Computed values

Crystal	Space group	Method	Remark	Result
tetragonal Au2SiTe4	I-42m, tetragonal	r2SCAN+rVV10	-	Im ε_inter at ħω = 0.5 eV 47; Im ε_inter at ħω = 0.75 eV 19; Im ε_inter at ħω = 1 eV 20; Im ε_inter at ħω = 1.25 eV 13; Im ε_inter at ħω = 1.5 eV 6.2; Im ε_inter at ħω = 2 eV 4.9
cubic InMgY2	Fm-3m, cubic	r²SCAN	-	Drude plasma frequency 2.84 eV; rms band velocity at the Fermi level 3.51 ×10⁵ m/s; ρ_0λ product 22.6 ×10⁻¹⁶ Ω m²
monoclinic MnSe4V2	C2/m, monoclinic	r²SCAN	-	size of the V NMR quadrupolar coupling C_Q 3.73 MHz; highest V NQR frequency 0.798 MHz
orthorhombic AuNi14Pt	Amm2, orthorhombic	r²SCAN	-	ρ × λ (worst axis) 11.1 ×10⁻¹⁶ Ω m²; transport spin polarization 54 %
trigonal lead bromide iodide (PbIBr)	P3m1, trigonal	r2SCAN shifted to the HSE06 gap + SOC	-	ordinary refractive index at 589 nm 2.74; refractive index n_c at 589 nm 2.56
orthorhombic CeSiTc	Pnma, orthorhombic	r²SCAN	-	ρ × λ (worst axis) 32.7 ×10⁻¹⁶ Ω m²
monoclinic Cl6HgMnNa	C2/c, monoclinic	r2SCAN+U+rVV10 shifted to the HSE06 gap	-	n(0) 1.97; high-frequency dielectric constant ε_∞ 3.88; 589 nm refractive index 2.46; optical anisotropy Δn in the long-wavelength limit 0.295; birefringence at a wavelength of 589 nm 0.953; photon energy at which the direct absorption coefficient reaches 1 μm⁻¹ 2.07 eV
trigonal Cu3LaSe3	P-31m, trigonal	r²SCAN	-	size of the Cu NMR quadrupolar coupling C_Q 5.66 MHz; highest Cu NQR frequency 3.17 MHz; V_zz at the Se nucleus 3.02 ×10²¹ V/m²; selenium electric field gradient (EFG) asymmetry parameter 0.15
orthorhombic CuNb3Rh4	Pmma, orthorhombic	r²SCAN	-	hyperbolic bandwidth 0.00 eV; mean imaginary part of the interband dielectric function from 800 to 2500 nm 67
trigonal CaCl6CsPm	P-31c, trigonal	r2SCAN+rVV10	4f levels left out	E above hull 66 meV atom⁻¹; crystallographic density D_x 2.74 g/cm³
monoclinic As6Nd2Sr3U	C2/m, monoclinic	r2SCAN+rVV10 shifted to the HSE06 gap	-	n(0) 3.44; high-frequency dielectric constant ε_∞ 11.9; 589 nm refractive index 4.24; optical anisotropy Δn in the long-wavelength limit 0.282; birefringence at a wavelength of 589 nm 1.495; photon energy at which the direct absorption coefficient reaches 1 μm⁻¹ 1.21 eV
KAg3Mn(CN)6	P312	HSE	-	calculated min. direct gap 3.24 eV
monoclinic CuF2O3W	P2_1/m, monoclinic	r²SCAN	-	max. atomic-sphere spin moment m_s 0.74 μB; energy difference E_non-AM − E_AM between the most stable non-altermagnetic and altermagnetic orders -1.0 meV per magnetic atom
orthorhombic BaCaTe2	Pmmn, orthorhombic	r2SCAN+rVV10	-	average Bader volume of Ba 28.6 Å^3; average Bader volume of Ca 15.7 Å^3; average Bader volume of Te 53.1 Å^3
monoclinic barium copper niobate (Ba3CuNb2O9)	C2/m, monoclinic	r²SCAN	-	effective mass of holes in the b direction 0.88 m_e; hole effective mass m_h* at 19° to the [10−1] axis 1.2 m_e
tetragonal Ge2OSr2Y2	I4/mmm, tetragonal	r²SCAN	-	reflectivity for light of wavelength 450 nm 45 %; reflectivity for light of wavelength 550 nm 35 %; reflectivity for light of wavelength 633 nm 39 %; reflectivity for light of wavelength 650 nm 40 %
monoclinic Cd5Li2O5	C2/m, monoclinic	r²SCAN	-	reflectivity for light of wavelength 450 nm 21 %; reflectivity for light of wavelength 550 nm 22 %; reflectivity for light of wavelength 633 nm 19 %; reflectivity for light of wavelength 650 nm 19 %
tetragonal BaGe2Pt2	I4/mmm, tetragonal	r²SCAN	-	nearest-neighbour bond length d(Pt–Ge) 2.53 Å; nearest-neighbour bond length d(Ba–Ge) 3.45 Å
hexagonal CSbZr2	P6_3/mmc, hexagonal	r²SCAN	-	unscreened Drude plasma energy 4.87 eV; lowest principal unscreened plasma frequency 4.16 eV; lowest plasmon energy 18.20 eV; localized surface plasmon resonance quality factor −ε_1/ε_2 at 633 nm 0.28; solar energy absorption of an opaque layer 43 %; T_lum (film thickness 10 nm) 33 %
tetragonal AmBa2Cu3O6	P4/mmm, tetragonal	r²SCAN	-	nearest-neighbour bond length d(Cu–O) 1.80 Å; nearest-neighbour bond length d(Am–O) 2.45 Å; nearest-neighbour bond length d(Ba–O) 2.79 Å
SrIn4Ga	Cmcm	r²SCAN	-	unscreened Drude plasma energy 4.72 eV; lowest principal unscreened plasma frequency 4.16 eV; lowest plasmon energy 11.15 eV; localized surface plasmon resonance quality factor −ε_1/ε_2 at 633 nm 0.75; solar energy absorption of an opaque layer 24 %; T_lum (film thickness 10 nm) 15 %
tetragonal BiScSe	P4/nmm, tetragonal	r2SCAN+rVV10	-	E_form -1.2 eV per atom
monoclinic C16H13NO3	P2_1, monoclinic	r2SCAN+rVV10	-	C 2p electron count per atom (filled states) 2.7; occupied C 2p band center relative to the valence band maximum -5.22 eV; H 1s electron count per atom (filled states) 0.7; occupied H 1s band center relative to the valence band maximum -5.92 eV; O 2p electron count per atom (filled states) 4.5; occupied O 2p band center relative to the valence band maximum -4.10 eV
Cs2Pb2ICl5	Amm2	r2SCAN+rVV10	-	V_zz at the Pb nucleus -3.48 ×10²¹ V/m²; lead electric field gradient (EFG) asymmetry parameter 0.42; V_zz at the I nucleus 26.9 ×10²¹ V/m²; iodine electric field gradient (EFG) asymmetry parameter 0.19; size of the I NMR quadrupolar coupling C_Q 447 MHz; highest I NQR frequency 133 MHz